First-principles data

1. CoMn2O4 (space group I41/amd): HSE06, on the structure from r²SCAN+U ε_∞ 4.88
2. Al1 In1 Te4 Zn1 (space group I4̄), (101) slab: DFT (r2SCAN) (remark: may be polar) surface formation energy 0.4 J/m^2
3. Ca1 O2 Zn1 (space group Pnma): DFT (r2SCAN) density ρ 4.80 g/cm³, E_hull (compound itself excluded from the hull) 34 meV per atom, atomization energy per atom 4.70 eV per atom
4. CuMg2InS4 (space group I-42m): Kwant, on bands from HSE06 with spin-orbit coupling peak forward tunneling current density -0.12 log₁₀ of A/cm², zero-bias tunnelling resistance-area product R_0A -1.6 log₁₀ of Ω cm², tunnelling current at a reverse bias of 0.3 V 2.4 log₁₀ of A/cm²
5. C4 Ga1 V8 (space group C2/m): DFT (r2SCAN) plasma energy ħω_p (r2SCAN) 2.39 eV, electrical resistivity of a square nanowire 8 nm wide at 300 K (r2SCAN) 76.9 μΩ cm, Ziman resistivity ρ_e-ph at T = 77 K (r²SCAN) 8.98 μΩ cm, Drude relaxation time at 300 K (r2SCAN) 8.5 fs, temperature coefficient of the phonon-limited resistivity at 300 K 0.416 % per K, ρ_max/ρ_min over crystal directions in r2SCAN 2.37
6. Sr2Ag3Al (space group Cm), (001) surface: DFT (r2SCAN) surface formation energy 0.6 J/m^2
7. Al3 Au2 La1 (space group P6/mmm), (202̄1) slab: DFT (r2SCAN) surface formation energy 1.2 J/m^2
8. Y₂CH (space group R3̄m), gap: HSE06: Meep, on r²SCAN mask's best-focus shift between two pitches 6.0 nm, dense L/S contrast of the mask 99.0 %
9. Ba1 Cd1 F1 P1 (space group P4/nmm): hybrid DFT (HSE06) total magnetic moment per atom 0.0 Bohr magnetons per atom
10. Ca5 Pt3 (space group I4/mcm): DFT (r2SCAN) total magnetic moment per atom 0.0 Bohr magnetons per atom
11. Cr5 S8 (space group C2/m): Meep, on r²SCAN 193 nm extinction ratio as a wire-grid polarizer 16.6 dB, wire-grid polarizer transmittance at 193 nm 26 %
12. Ni1 Zn4 (space group I4/m): DFT (r2SCAN) phonon-limited resistivity at 300 K along the most conductive direction (r2SCAN, with any spin-orbit correction) 7.53 μΩ cm
13. Be1 P4 Si2 Zn1 (space group I4̄): r²SCAN+rVV10 with independent particles and HSE06's gap, at long wavelengths Δn(ω→0) in the IPA 0.020, long-wavelength refractive index (IPA) 2.98
14. disilicon dinitride oxide (space group Cmc2₁), temperature: 300, grain: 20: Boltzmann equation in PET-MAD, on a structure that the potential relaxed and DFT didn't κ_l,avg (grain size 20 nm, 300 K, MLIP-BTE) 15.02 W/(m K)
15. galena (lead sulfide): r²SCAN+rVV10 total magnetic moment per atom 0.0 Bohr magnetons per atom
16. V5Ge2B (space group I4/mcm), (321) surface: DFT (r2SCAN) E_vac − E_F 4.1 eV
17. CaCdSe2 (space group Pmn21), (010) surface: r²SCAN+rVV10 valence band maximum below the vacuum level 6.6 eV
18. Ca2HfO4 (space group Pbam): DFT (r2SCAN) atomic volume 13 Å³ per atom
19. ilmenite cadmium titanate (space group R3̄), (0001) slab: DFT (r2SCAN) valence band maximum below the vacuum level 5.8 eV
20. Sm2CoMnO6 (space group P21/c): r²SCAN+U (remark: 4f moments left out) maximum local magnetic moment 2.75 μB, magnetization 0.62 T, lowest energy among non-FM spin configurations, referenced to FM 17 meV per magnetic atom
21. ilmenite-type magnesium metagermanate (space group R3̄): DFT (r2SCAN) ε_∞ 3.38, frequency of the lowest Γ-point optical mode 204 cm⁻¹, wavenumber of the highest vibrational mode at the Brillouin zone center with TO–LO splitting 758 cm⁻¹, mean polar phonon frequency 381 cm⁻¹
22. Bi1 F1 Se2 Sr1 (space group Pmn2₁): r²SCAN+rVV10 theoretical bandgap energy 0.9 eV
23. Mo1 Nb4 S2 Se2 (space group C2/m): DFT (r2SCAN) ΔH_f -0.8 eV per atom
24. Hg1 Mg1 P4 Si2 (space group I4̄): hybrid DFT (HSE06) atomic volume 21 Å³ per atom